Simulation summary

When RaAgPoF(100) surface (P4/nmm) (4.7 Å film) is calculated with PBEsol, the conduction band minimum below the vacuum level is 3.0 eV.
When FeCo$_5$Ga$_2$ (I4/mmm) is calculated with PBEsol, the density of states N(E) averaged over approximately E$_F$ ± 0.4 eV is 0.864 states/eV per atom, the spin polarization ratio near the Fermi energy is -52.50 % and the largest local magnetic moment (spin contribution) is 2.731 μB.
When GaAl$_7$P$_7$As (Cm) is calculated with r2SCAN+D3(BJ), the static dielectric constant κ is 10.
We ran rVV10 on IrCo$_3$Te$_8$ (C2/m) and found that its cell volume per atom is 24 Å³ per atom.
We ran r2SCAN on Ca$_4$In$_3$(11$\bar{2}$0) surface (R$\bar{3}$) (14.5 Å film) and found that its surface energy is 0.7 J/m2.
When the (100) surface of PdAu4Ag3 (I4/mmm) (10.1 Å film) is calculated with HSE12s, the work function φ is 4.7 eV.
We ran MACE-MPA-0 (machine-learned potential) on Zn$_{Ga}$ in ZrNbGa (I4/mmm) (1 in 10) and found that its substitution energy E$_{sub}$ is 1.1 eV.
When CsRbSn$_2$Bi$_2$ (Cm) is calculated with PBEsol, the heat of formation is -0.3 eV per atom.
We ran r2SCAN on a neutral Al vacancy (site 2 of 10) in AgAl5 (P3m1) (48-atom cell) and found that its density of states N(E) averaged over approximately E$_F$ ± 0.4 eV is 0.347 states/eV per atom.
When W$_{As}$ in BaMg$_2$As$_2$O$_8$ (R$\bar{3}$) (1 in 8) is calculated with AM05, the total spin magnetic moment of the cell is 0.925 μB and the largest local magnetic moment (spin contribution) is 0.608 μB.
When neutral Mo$_{Ta}$ (site 2 of 8) in Ta$_{11}$Mo$_5$ (Pm) (32-atom cell) is calculated with PBEsol, the density of states N(E) averaged over approximately E$_F$ ± 0.4 eV is 0.955 states/eV per atom.
We ran r2SCAN on BaSr3Ca4Sn4 (Pm) and found that its hole effective mass m$_h$* harmonically averaged over directions is 0.395 mₑ and its mixing energy relative to BaCaSn and SrCaSn in the Pnma structure is 2.962 meV atom⁻¹.
We ran r2SCAN on a neutral Se vacancy (site 1 of 2) in Pd3Se4 (R-3m) (28-atom cell, Pd-rich) (remark: doubtful: it includes the strain energy of another functional's geometry) and found that its energy of formation is 0.9 eV.
When ZrWSi (Pnma) is calculated with PBEsol, the heat of formation is -0.7 eV per atom.
When Co substituting for Pd (6-fold site) in Pd2Ge3 (Pnma) (6.25% Co) is calculated with optB88-vdW, the density of states N(E) averaged over approximately E$_F$ ± 0.4 eV is 0.291 states/eV per atom.
When B$_{C}$ (site 1 of 2) in beta-Nb$_2$C (P$\bar{3}$1m) (4.17% B) is calculated with PBEsol, the density of states N(E) averaged over approximately E$_F$ ± 0.4 eV is 0.505 states/eV per atom.
We ran r2SCAN+SOC on the (110) surface of Ti5Te4 (I4/m) (14.3 Å film) and found that its work function φ is 3.8 eV.
When RbAgC$_2$(110) surface (P4/mmm) (9.5 Å film) is calculated with HISS, the ionization potential is 5.9 eV.
We ran LDA on RuOs$_2$P$_{12}$ (P$\bar{1}$) (remark: doubtful: it includes the strain energy of another functional's geometry) and found that its mixing energy relative to OsP$_4$ and RuP$_4$ in the P$\bar{1}$ structure is 1.079 meV atom⁻¹.
When BaCaZnP$_2$(100) surface (Cmc2$_1$) (8.3 Å film) is calculated with HSE06, the conduction band minimum below the vacuum level is 2.3 eV.
When Ni$_4$Au$_2$Si$_7$(001) surface (C2/m) (14.9 Å film) is calculated with rMS-RPBEl, the density of states N(E) averaged over approximately E$_F$ ± 0.2 eV is 0.356 states/eV per atom.
When the (11-20) surface of RbSnInCl6 (P312) (3.5 Å film) is calculated with HISS, the conduction band minimum below the vacuum level is 3.6 eV.
We ran r2SCAN+SOC on Hf$_{Ti}$ in Zr$_3$Ti$_3$GaSb$_2$ (P$\bar{6}$2m) (16.7% Hf) and found that its density of states N(E) averaged over approximately E$_F$ ± 0.4 eV is 0.515 states/eV per atom.
We ran r2SCAN on La$_6$In$_2$Al(10$\bar{1}$0) surface (P$\bar{6}$2m) (7.3 Å film) and found that its surface energy is 0.9 J/m2.